[LDA] hexagonal FeCoPt (space group P6_3/mmc), at 3 GPa: electronic DOS in a window of about ±0.2 eV centered on the Fermi energy = 0.583 states/eV per atom, spin polarisation in the vicinity of the Fermi level = -45.87 %, maximum site-projected spin moment = 2.651 μB